## a-SiO2 with a surface OH coverage of 4.1 per nm², reaction O-H* + Ru(EtCp)2 → O-Ru(EtCp)* + EtCpH (Ru(EtCp)2 = bis(ethylcyclopentadienyl)ruthenium) at a full inhibitor layer of bis(dimethylamino)dimethylsilane (bound by SiMe2(NMe2)2 + H* → SiC4H12N* + C2H7N; 2.1 per nm²), less one molecule per cell,, 1.45 nm² supercell, gas pressure 10 Pa
transition-state theory on r2SCAN+rVV10 results
remark: not checked against measurements; one patch of a glass that a learned potential made; the reference layer relaxed to a lower form; the slab has a lower form; with estimated vibrations
log10 of the site-normalised net rate (s⁻¹) at 150 °C, parallel reactions not considered: -23.7
log10 of the site-normalised net rate (s⁻¹) at 250 °C, parallel reactions not considered: -19.1
log10 of the site-normalised net rate (s⁻¹) at 350 °C, parallel reactions not considered: -15.8

## bare TiN(100), reaction [CH3S]* + MoCl5 → Cl* + [CH3S]MoCl4* at a full inhibitor layer of methanethiol (bound by MeSH → CH3S* + ½ H2; 6.2 per nm²), less one molecule per cell,, 1.78 nm² cell, gas at 10 Pa
transition-state theory on r2SCAN+rVV10 results
remark: not checked against measurements; from a constrained structure, not a true saddle; in the adsorbed product the ligand only bridges to the surface; its electronic state is in doubt; the adsorbed precursor is ionized, so this holds only at about one per cell; the product can fall back, so it assumes a further step that takes 1 s; the top may be a constrained point on the way into the layer; with estimated vibrations
log10 of the site-normalised net rate (s⁻¹) at 250 °C, parallel reactions not considered: 4.1
log10 of the site-normalised net rate (s⁻¹) at 400 °C, parallel reactions not considered: 3.5
log10 of the site-normalised net rate (s⁻¹) at 550 °C, parallel reactions not considered: 0.3

## amorphous Si3N4 surface with 4.3 NH2 nm⁻² and 4.3 NH nm⁻², reaction N-H* + MoCl5 → N-MoCl4* + HCl at a full inhibitor layer of HCOOH (bound by HCOOH + NH2* → CHO2* + NH3; 4.3 per nm²), 1.16 nm² supercell, gas pressure 10 Pa
transition-state theory on rev-vdW-DF2//r2SCAN+rVV10 results
remark: not checked against measurements; its edge-sharing tetrahedra may be unusually reactive; one patch of a glass that a learned potential made; the slab has a lower form; with estimated vibrations
log10 of the site-normalised net rate (s⁻¹) at 250 °C, parallel reactions not considered: -2.8
log10 of the site-normalised net rate (s⁻¹) at 400 °C, parallel reactions not considered: -2.3
log10 of the site-normalised net rate (s⁻¹) at 550 °C, parallel reactions not considered: -2.0

## bare Cu(111) slab, reaction SiMe2(nBu)(NMe2) → SiMe2(nBu)* + NMe2* (SiMe2(nBu)(NMe2) = butyl(dimethylamino)dimethylsilane), 1.48 nm² supercell, gas pressure 10 Pa
transition-state theory on optB88-vdW//r2SCAN+rVV10 results
remark: r2SCAN+rVV10 missed its lab check on sticking probabilities; the product can fall back, so it assumes a further step that takes 1 s; with estimated vibrations
log10 of the site-normalised net rate (s⁻¹) at 150 °C, parallel reactions not considered: -11.8
log10 of the site-normalised net rate (s⁻¹) at 250 °C, parallel reactions not considered: -12.2
log10 of the site-normalised net rate (s⁻¹) at 350 °C, parallel reactions not considered: -12.8
log10 of the site-normalised net rate (s⁻¹) at 450 °C, parallel reactions not considered: -13.3